Crystal; Space group; Theory; Remark; Result
Fe₆GaN₂Ni; Fm3̄m; DFT-r2SCAN; -; "mean Bader charge (Fe) 0.57 e; mean Bader charge (Ni) -0.28 e; mean Bader charge (Ga) -0.10 e; mean Bader charge (N) -1.54 e"
K₂N₄PuU; P2/m; DFT-r2SCAN; -; "electron mass (along a) 5.6 m_e; electron mass (along b) 6.6 m_e; electron mass (normal to the ab plane) 31 m_e"
Rb3CePr2S6; C2/m; r2SCAN+rVV10; 4f levels left out; "energy above hull 0.0 meV/atom; density 4.08 g/cm³; net moment without the 4f moments of Pr 1 μB per formula unit"
AsInTe₂Y₄; P2/m; r2SCAN+rVV10; -; "band centre from the Fermi level (filled shells, As 4s) -11.04 eV; electrons per atom (filled shells, As 4p) 4.0; band centre from the Fermi level (filled shells, As 4p) -2.95 eV; electrons per atom (filled shells, Te 5s) 1.6; band centre from the Fermi level (filled shells, Te 5s) -12.28 eV; electrons per atom (filled shells, Te 5p) 4.5"
V2IBr3; C2/m; r2SCAN+U+rVV10; -; formation energy -1.1 eV per atom
Ag5Au2Te4; C2/m; r2SCAN+rVV10; -; computed band gap with spin-orbit coupling 0.00 eV
HoPS₂Se₂; P1̄; r2SCAN+rVV10; -; "hole mass (at 15° from [1−1−1]) 1.0 m_e; hole mass (at 13° from [11−1]) 1.5 m_e; hole mass (at 17° from [101]) 3.5 m_e"
CPV₃; Pnma; DFT-r2SCAN; -; "electrons per atom (filled shells, V 3d) 4.0; band centre from the Fermi level (filled shells, V 3d) -2.73 eV; electrons per atom (filled shells, C 2p) 3.3; band centre from the Fermi level (filled shells, C 2p) -4.72 eV; electrons per atom (filled shells, P 3p) 3.7; band centre from the Fermi level (filled shells, P 3p) -5.24 eV"